Calculations on monoclinic BaAgCsCl$_{4}$ (space group P2$_{1}$/m, monoclinic) with r2SCAN+rVV10 shifted to the HSE06 gap yield an optical absorption edge at 1 μm⁻¹ (direct transitions only) of 5.10 eV, a theoretical absorption threshold measured from the band-gap energy of 0.38 eV, an optical absorption edge at 10 μm⁻¹ (direct transitions only) of 6.20 eV, a coefficient of direct absorption for 589 nm light of 0.00 per μm and an ideal solar cell efficiency η (thickness L = 0.5 μm, direct absorption) of 0.0 %.

Calculations on tetragonal SnInO$_{2}$F (space group P4mm, tetragonal) with r2SCAN+rVV10 shifted to the HSE06 gap yield an optical absorption edge at 1 μm⁻¹ (direct transitions only) of 3.27 eV, a theoretical absorption threshold measured from the band-gap energy of 0.70 eV, an optical absorption edge at 10 μm⁻¹ (direct transitions only) of 3.89 eV, a coefficient of direct absorption for 589 nm light of 0.00 per μm and an ideal solar cell efficiency η (thickness L = 0.5 μm, direct absorption) of 1.8 %.

Calculations on triclinic Na$_{2}$B$_{2}$O$_{4}$(OH)$_{4}$·6H$_{2}$O (space group P$\bar{1}$, triclinic) with r2SCAN+rVV10 shifted to the HSE06 gap yield an optical absorption edge at 1 μm⁻¹ (direct transitions only) of 6.82 eV, a theoretical absorption threshold measured from the band-gap energy of 0.33 eV, an optical absorption edge at 10 μm⁻¹ (direct transitions only) of 8.54 eV, a coefficient of direct absorption for 589 nm light of 0.00 per μm and an ideal solar cell efficiency η (thickness L = 0.5 μm, direct absorption) of 0.0 %.

With r2SCAN+rVV10 shifted to the HSE06 gap, we obtain for triclinic C$_{11}$H$_{23}$Cl$_{2}$NSi$_{2}$Ti (space group P$\bar{1}$, triclinic) an optical absorption edge at 1 μm⁻¹ (direct transitions only) of 3.42 eV, a theoretical absorption threshold measured from the band-gap energy of 0.02 eV, an optical absorption edge at 10 μm⁻¹ (direct transitions only) of 3.43 eV, a coefficient of direct absorption for 589 nm light of 0.00 per μm and an ideal solar cell efficiency η (thickness L = 0.5 μm, direct absorption) of 0.9 %.

Calculations on Ruddlesden–Popper TiNdNaO$_{4}$ (space group P4/nmm, tetragonal) with r2SCAN shifted to the HSE06 gap (remark: 4f levels left out) yield an optical absorption edge at 1 μm⁻¹ (direct transitions only) of 4.55 eV, a theoretical absorption threshold measured from the band-gap energy of 0.26 eV, an optical absorption edge at 10 μm⁻¹ (direct transitions only) of 5.66 eV, a coefficient of direct absorption for 589 nm light of 0.00 per μm and an ideal solar cell efficiency η (thickness L = 0.5 μm, direct absorption) of 0.0 %.

With r2SCAN+rVV10 shifted to the HSE06 gap, we obtain for tetragonal Fr$_{2}$TeBr$_{4}$Cl$_{2}$ (space group I4/mmm, tetragonal) an optical absorption edge at 1 μm⁻¹ (direct transitions only) of 3.02 eV, a theoretical absorption threshold measured from the band-gap energy of 0.36 eV, an optical absorption edge at 10 μm⁻¹ (direct transitions only) of 3.09 eV, a coefficient of direct absorption for 589 nm light of 0.00 per μm and an ideal solar cell efficiency η (thickness L = 0.5 μm, direct absorption) of 3.7 %.

With r2SCAN+rVV10 shifted to the HSE06 gap, we obtain for LiYCdCl6 (space group P-31c) an optical absorption edge at 1 μm⁻¹ (direct transitions only) of 5.82 eV, a theoretical absorption threshold measured from the band-gap energy of 0.15 eV, an optical absorption edge at 10 μm⁻¹ (direct transitions only) of 6.01 eV, a coefficient of direct absorption for 589 nm light of 0.00 per μm and an ideal solar cell efficiency η (thickness L = 0.5 μm, direct absorption) of 0.0 %.

With r2SCAN+U+rVV10 shifted to the HSE06 gap, we obtain for trigonal VNpRbBr$_{6}$ (space group P$\bar{3}$1c, trigonal) an optical absorption edge at 1 μm⁻¹ (direct transitions only) of 4.37 eV, a theoretical absorption threshold measured from the band-gap energy of 0.63 eV, an optical absorption edge at 10 μm⁻¹ (direct transitions only) of 4.98 eV, a coefficient of direct absorption for 589 nm light of 0.00 per μm and an ideal solar cell efficiency η (thickness L = 0.5 μm, direct absorption) of 0.1 %.

Calculations on P2N6H10S (space group P21/c) with r2SCAN+rVV10 shifted to the HSE06 gap yield an optical absorption edge at 1 μm⁻¹ (direct transitions only) of 6.11 eV, a theoretical absorption threshold measured from the band-gap energy of 0.46 eV, an optical absorption edge at 10 μm⁻¹ (direct transitions only) of 6.66 eV, a coefficient of direct absorption for 589 nm light of 0.00 per μm and an ideal solar cell efficiency η (thickness L = 0.5 μm, direct absorption) of 0.0 %.

Calculations on trigonal NaRbTeCl$_{6}$ (space group P312, trigonal) with r2SCAN+rVV10 shifted to the HSE06 gap yield an optical absorption edge at 1 μm⁻¹ (direct transitions only) of 3.91 eV, a theoretical absorption threshold measured from the band-gap energy of 0.04 eV, an optical absorption edge at 10 μm⁻¹ (direct transitions only) of 3.96 eV, a coefficient of direct absorption for 589 nm light of 0.00 per μm and an ideal solar cell efficiency η (thickness L = 0.5 μm, direct absorption) of 0.1 %.

Calculations on monoclinic AcBaF$_{5}$ (space group C2/c, monoclinic) with r2SCAN shifted to the HSE06 gap yield an optical absorption edge at 1 μm⁻¹ (direct transitions only) of 8.91 eV, a theoretical absorption threshold measured from the band-gap energy of 0.21 eV, an optical absorption edge at 10 μm⁻¹ (direct transitions only) of 9.53 eV, a coefficient of direct absorption for 589 nm light of 0.00 per μm and an ideal solar cell efficiency η (thickness L = 0.5 μm, direct absorption) of 0.0 %.

With r2SCAN shifted to the HSE06 gap, we obtain for rhombohedral K$_{2}$PbO$_{6}$H$_{6}$ (space group R$\bar{3}$, rhombohedral) an optical absorption edge at 1 μm⁻¹ (direct transitions only) of 4.19 eV, a theoretical absorption threshold measured from the band-gap energy of 0.39 eV, an optical absorption edge at 10 μm⁻¹ (direct transitions only) of 4.99 eV, a coefficient of direct absorption for 589 nm light of 0.00 per μm and an ideal solar cell efficiency η (thickness L = 0.5 μm, direct absorption) of 0.0 %.

Calculations on orthorhombic Ti$_{2}$EuNaO$_{6}$ (space group Pmn2$_{1}$, orthorhombic) with r2SCAN shifted to the HSE06 gap yield an optical absorption edge at 1 μm⁻¹ (direct transitions only) of 2.98 eV, a theoretical absorption threshold measured from the band-gap energy of 0.04 eV, an optical absorption edge at 10 μm⁻¹ (direct transitions only) of 3.02 eV, a coefficient of direct absorption for 589 nm light of 0.00 per μm and an ideal solar cell efficiency η (thickness L = 0.5 μm, direct absorption) of 4.7 %.

Calculations on orthorhombic SrLiBS$_{3}$ (space group Pnma, orthorhombic) with r2SCAN shifted to the HSE06 gap yield an optical absorption edge at 1 μm⁻¹ (direct transitions only) of 3.74 eV, a theoretical absorption threshold measured from the band-gap energy of 0.33 eV, an optical absorption edge at 10 μm⁻¹ (direct transitions only) of 4.38 eV, a coefficient of direct absorption for 589 nm light of 0.00 per μm and an ideal solar cell efficiency η (thickness L = 0.5 μm, direct absorption) of 0.6 %.

With r2SCAN+U+rVV10 shifted to the HSE06 gap, we obtain for monoclinic C$_{6}$H$_{10}$CoN$_{2}$O$_{8}$ (space group C2/c, monoclinic) an optical absorption edge at 1 μm⁻¹ (direct transitions only) of 3.70 eV, a theoretical absorption threshold measured from the band-gap energy of 0.10 eV, an optical absorption edge at 10 μm⁻¹ (direct transitions only) of 4.01 eV, a coefficient of direct absorption for 589 nm light of 0.00 per μm and an ideal solar cell efficiency η (thickness L = 0.5 μm, direct absorption) of 0.6 %.

With r2SCAN+U shifted to the HSE06 gap, we obtain for rhombohedral SrNi$_{2}$As$_{2}$O$_{8}$ (space group R$\bar{3}$, rhombohedral) an optical absorption edge at 1 μm⁻¹ (direct transitions only) of 5.42 eV, a theoretical absorption threshold measured from the band-gap energy of 0.60 eV, an optical absorption edge at 10 μm⁻¹ (direct transitions only) of 5.61 eV, a coefficient of direct absorption for 589 nm light of 0.00 per μm and an ideal solar cell efficiency η (thickness L = 0.5 μm, direct absorption) of 0.0 %.

With r2SCAN shifted to the HSE06 gap, we obtain for hexagonal AcCsO$_{2}$ (space group P6$_{3}$/mmc, hexagonal) an optical absorption edge at 1 μm⁻¹ (direct transitions only) of 4.63 eV, a theoretical absorption threshold measured from the band-gap energy of 0.45 eV, an optical absorption edge at 10 μm⁻¹ (direct transitions only) of 5.11 eV, a coefficient of direct absorption for 589 nm light of 0.00 per μm and an ideal solar cell efficiency η (thickness L = 0.5 μm, direct absorption) of 0.0 %.

Calculations on triclinic C$_{8}$H$_{8}$O$_{2}$ (space group P$\bar{1}$, triclinic) with r2SCAN+rVV10 shifted to the HSE06 gap yield an optical absorption edge at 1 μm⁻¹ (direct transitions only) of 4.22 eV, a theoretical absorption threshold measured from the band-gap energy of 0.16 eV, an optical absorption edge at 10 μm⁻¹ (direct transitions only) of 4.48 eV, a coefficient of direct absorption for 589 nm light of 0.00 per μm and an ideal solar cell efficiency η (thickness L = 0.5 μm, direct absorption) of 0.0 %.

With r2SCAN shifted to the HSE06 gap + spin-orbit coupling, we obtain for K3Na2I3Br2 (space group I4/mmm) an optical absorption edge at 1 μm⁻¹ (direct transitions only) of 4.25 eV, a theoretical absorption threshold measured from the band-gap energy of 0.08 eV, an optical absorption edge at 10 μm⁻¹ (direct transitions only) of 5.69 eV, a coefficient of direct absorption for 589 nm light of 0.00 per μm and an ideal solar cell efficiency η (thickness L = 0.5 μm, direct absorption) of 0.0 %.

With r2SCAN+rVV10 shifted to the HSE06 gap, we obtain for C7H6N2O8 (space group C2) an optical absorption edge at 1 μm⁻¹ (direct transitions only) of 3.47 eV, a theoretical absorption threshold measured from the band-gap energy of 0.17 eV, an optical absorption edge at 10 μm⁻¹ (direct transitions only) of 3.47 eV, a coefficient of direct absorption for 589 nm light of 0.00 per μm and an ideal solar cell efficiency η (thickness L = 0.5 μm, direct absorption) of 1.3 %.

With r2SCAN shifted to the HSE06 gap, we obtain for orthorhombic CmClF$_{2}$ (space group Cmcm, orthorhombic) an optical absorption edge at 1 μm⁻¹ (direct transitions only) of 6.63 eV, a theoretical absorption threshold measured from the band-gap energy of 0.28 eV, an optical absorption edge at 10 μm⁻¹ (direct transitions only) of 7.29 eV, a coefficient of direct absorption for 589 nm light of 0.00 per μm and an ideal solar cell efficiency η (thickness L = 0.5 μm, direct absorption) of 0.0 %.

Calculations on Ba(OH)F (space group Pmn21) with r2SCAN shifted to the HSE06 gap yield an optical absorption edge at 1 μm⁻¹ (direct transitions only) of 6.34 eV, a theoretical absorption threshold measured from the band-gap energy of 0.23 eV, an optical absorption edge at 10 μm⁻¹ (direct transitions only) of 7.46 eV, a coefficient of direct absorption for 589 nm light of 0.00 per μm and an ideal solar cell efficiency η (thickness L = 0.5 μm, direct absorption) of 0.0 %.

Calculations on C2H10MoN2O10S2 (space group C2/c) with r2SCAN+U+rVV10 shifted to the HSE06 gap yield an optical absorption edge at 1 μm⁻¹ (direct transitions only) of 4.46 eV, a theoretical absorption threshold measured from the band-gap energy of 0.09 eV, an optical absorption edge at 10 μm⁻¹ (direct transitions only) of 4.83 eV, a coefficient of direct absorption for 589 nm light of 0.00 per μm and an ideal solar cell efficiency η (thickness L = 0.5 μm, direct absorption) of 0.0 %.

With r2SCAN shifted to the HSE06 gap, we obtain for monoclinic Y$_{3}$ONSe$_{2}$ (space group C2/m, monoclinic) an optical absorption edge at 1 μm⁻¹ (direct transitions only) of 3.35 eV, a theoretical absorption threshold measured from the band-gap energy of 0.31 eV, an optical absorption edge at 10 μm⁻¹ (direct transitions only) of 3.67 eV, a coefficient of direct absorption for 589 nm light of 0.00 per μm and an ideal solar cell efficiency η (thickness L = 0.5 μm, direct absorption) of 2.2 %.